Computed values

Formula, Space group, Case, Method, Calculated band gap [eV]
CdSMoO6, -, sheet, LDA, 2.76
calcium silver gallium antimonide CaAgGaSb2, "P3m1, trigonal", "biaxial ε_∥ = -1%, (10-10) plane", PBEsol, 0.00